Within HSE06 on r2SCAN geometries, an O atom (bonded to 1 In, 1 Ga and 2 Zn; to 1 In, 2 Ga and 2 Zn without the defect; 3.99 Å from the defect) at an O vacancy (charge +2; the missing O was bonded to 3 In; nearest metals In at 2.3 Å, In at 2.4 Å, In at 3.0 Å, Ga at 3.5 Å and In at 3.6 Å) in amorphous InGaZnO4 of low density (5.53 g/cm³) (remark: such values missed their lab check; a learned potential made the glass; includes a lasting rearrangement of the glass; the sign means little, as η is near 1) is found to have a ¹⁷O QCC (C_Q) of 2.03 MHz.
An O atom (bonded to 3 Ga at 1.92 to 2.03 Å) in a-Ga2O3 (defect-free quenched configuration #2) was studied in LAK on r2SCAN geometries (remark: such values missed their lab check; a learned potential made the glass), where its ¹⁷O QCC (C_Q) equals 3.16 MHz.
Within r2SCAN, an O atom (bonded to 4 In; 3.89 Å from the defect) at an O vacancy (charge 0; the missing O was bonded to 3 In and 1 Zn; nearest metals In at 1.7 Å, In at 1.9 Å, Zn at 2.2 Å, In at 2.7 Å and In at 3.5 Å) in amorphous oxide with a metal composition of In:Ga:Zn = 5:1:3 (remark: such values missed their lab check; a learned potential made the glass) is found to have a ¹⁷O QCC (C_Q) of 1.06 MHz and an electric field gradient asymmetry parameter of 0.47.
Within r2SCAN with semicore states, an O atom (bonded to 1 In, 1 Ga and 2 Zn at 2.02 to 2.11 Å) in amorphous oxide with a metal composition of In:Ga:Zn = 1:1:2 (defect-free quenched configuration #4) (remark: such values missed their lab check; a learned potential made the glass; the sign means little, as η is near 1) is found to have a ¹⁷O QCC (C_Q) of 3.58 MHz.
Within r2SCAN, an O atom (bonded to 3 Zn; to 4 Zn without the defect; 1.54 Å from the defect) at interstitial H (charge +1; as a hydroxyl; nearest metals Zn at 2.4 Å, Zn at 2.4 Å, Zn at 2.4 Å, Zn at 2.5 Å and Zn at 2.5 Å) in amorphous indium zinc oxide with an atomic In:Zn ratio of 1:5 (remark: such values missed their lab check; a learned potential made the glass) is found to have a ¹⁷O QCC (C_Q) of -2.45 MHz and an electric field gradient asymmetry parameter of 0.70.
An O atom (of a hydroxyl; neighbours Ga at 1.91 Å (which has 4 O), In at 2.22 Å (6 O), In at 2.27 Å (6 O); H at 0.994 Å; 0.99 Å from the defect) at interstitial H (charge +1; as a hydroxyl; nearest metals Ga at 2.3 Å, In at 2.6 Å, In at 2.8 Å, In at 3.0 Å and In at 3.0 Å) in amorphous In-Ga oxide (In:Ga = 3:1) was studied in r2SCAN (remark: such values missed their lab check; a learned potential made the glass), where its ¹⁷O QCC (C_Q) equals -4.89 MHz and its electric field gradient asymmetry parameter equals 0.37.
Within HSE06 on r2SCAN geometries, an O atom (bonded to 4 Zn; 3.30 Å from the defect) at an O vacancy (charge 0; the missing O was bonded to 2 In and 1 Zn; nearest metals Zn at 1.6 Å, In at 1.9 Å, In at 2.3 Å, Zn at 2.7 Å and Zn at 3.1 Å) in amorphous indium zinc oxide with an atomic In:Zn ratio of 1:3 (remark: such values missed their lab check; a learned potential made the glass; it may ionize in a larger cell) is found to have a ¹⁷O QCC (C_Q) of -2.77 MHz.
An O atom (of a hydroxyl; neighbours Zn at 1.93 Å (which has 4 O), In at 2.13 Å (6 O), In at 2.29 Å (5 O); H at 1.044 Å; 1.04 Å from the defect) at interstitial H (charge -1; as a hydroxyl; nearest metals Zn at 2.3 Å, Ga at 2.4 Å, Ga at 2.4 Å, In at 2.8 Å and In at 2.9 Å) in amorphous oxide with a metal composition of In:Ga:Zn = 2:2:1 was studied in LAK on r2SCAN geometries (remark: such values missed their lab check; a learned potential made the glass; it may ionize in a larger cell; metals trap two of the electrons, and in HSE06 such forms are almost never as stable as charge +1), where its ¹⁷O QCC (C_Q) equals -2.03 MHz and its electric field gradient asymmetry parameter equals 0.71.
An O atom (bonded to 2 Ga and 1 Zn at 1.84 to 1.95 Å) in amorphous gallium zinc oxide with an atomic Ga:Zn ratio of 2:1 (defect-free quenched configuration #2) was studied in HSE06 on r2SCAN geometries (remark: such values missed their lab check; a learned potential made the glass), where its ¹⁷O QCC (C_Q) equals 4.59 MHz.
An O atom (bonded to 4 In; 3.12 Å from the defect) at an O vacancy holding one H (charge -1; as H on metal; the missing O was bonded to 4 In; nearest metals Ga at 1.7 Å, In at 1.7 Å, In at 1.8 Å, In at 3.2 Å and Zn at 3.6 Å) in amorphous oxide with a metal composition of In:Ga:Zn = 4:1:1 was studied in r2SCAN (remark: such values missed their lab check; a learned potential made the glass; it may ionize in a larger cell; metals trap two of the electrons, and in HSE06 such forms are almost never as stable as charge +1), where its ¹⁷O QCC (C_Q) equals 1.73 MHz and its electric field gradient asymmetry parameter equals 0.20.
Within HSE06 on r2SCAN geometries, an O atom (bonded to 1 In and 3 Zn; 2.84 Å from the defect) at interstitial H (charge -1; as a hydroxyl; nearest metals In at 2.6 Å, In at 2.6 Å, Zn at 2.7 Å, Zn at 2.8 Å and Zn at 3.0 Å) in amorphous In-Ga-Zn oxide (In:Ga:Zn = 2:1:2) (remark: such values missed their lab check; a learned potential made the glass; it may ionize in a larger cell; metals trap two of the electrons, and in HSE06 such forms are almost never as stable as charge +1; includes a lasting rearrangement of the glass) is found to have a ¹⁷O QCC (C_Q) of -3.27 MHz.
Within LAK on r2SCAN geometries, an O atom (bonded to 2 Ga; 3.53 Å from the defect) at interstitial H (charge -1; as H on metal; nearest metals Ga at 1.6 Å, Ga at 2.5 Å, Zn at 2.8 Å, Zn at 2.9 Å and Zn at 3.4 Å) in amorphous oxide with a metal composition of In:Ga:Zn = 1:3:2 (remark: such values missed their lab check; a learned potential made the glass; usually not the lowest form at this charge; includes a lasting rearrangement of the glass; the sign means little, as η is near 1) is found to have a ¹⁷O QCC (C_Q) of -4.92 MHz.
An O atom (bonded to 3 Ga; 2.62 Å from the defect) at an O vacancy holding two H (charge +2; as one H on metal and a hydroxyl; the missing O was bonded to 1 In and 3 Ga; nearest metals Ga at 1.9 Å, Ga at 2.2 Å, Ga at 2.3 Å, In at 2.5 Å and Ga at 3.6 Å) in amorphous indium gallium oxide with an atomic In:Ga ratio of 1:5 was studied in r2SCAN (remark: such values missed their lab check; a learned potential made the glass), where its ¹⁷O QCC (C_Q) equals 6.18 MHz and its electric field gradient asymmetry parameter equals 0.41.
Within r2SCAN, an O atom (bonded to 2 In and 2 Zn at 1.97 to 2.27 Å) in amorphous indium zinc oxide with an atomic In:Zn ratio of 2:1 (defect-free quenched configuration #1) (remark: such values missed their lab check; a learned potential made the glass) is found to have a ¹⁷O QCC (C_Q) of 2.26 MHz and an electric field gradient asymmetry parameter of 0.75.
Within r2SCAN with semicore states, an O atom (bonded to 1 In, 1 Ga and 2 Zn at 1.88 to 2.48 Å) in amorphous In-Ga-Zn oxide (In:Ga:Zn = 2:1:1) (defect-free, quenched sample 1) (remark: such values missed their lab check; a learned potential made the glass) is found to have a ¹⁷O QCC (C_Q) of 4.40 MHz.
Within r2SCAN, an O atom (bonded to 1 In and 3 Zn; to 2 In and 2 Zn without the defect; 3.06 Å from the defect) at an O vacancy (charge +2; the missing O was bonded to 1 In and 3 Zn; nearest metals Zn at 2.3 Å, Zn at 2.3 Å, Zn at 2.5 Å, In at 2.5 Å and Zn at 3.0 Å) in amorphous indium zinc oxide with an atomic In:Zn ratio of 1:1 (remark: such values missed their lab check; a learned potential made the glass) is found to have a ¹⁷O QCC (C_Q) of 2.05 MHz and an electric field gradient asymmetry parameter of 0.77.